Simulation summary

crystal & space group & method & energy of formation [eV/atom] \\
\hline
ZnIn2GeN4 & I-4 & r2SCAN+rVV10 & -0.24 \\
TaKN$_{2}$ & P4/nmm & r2SCAN+rVV10 & -1.05 \\
CaTa2O4 & Pmm2 & r2SCAN & -2.85 \\
Nb4Pb2C3 & R-3m & r2SCAN & -0.45 \\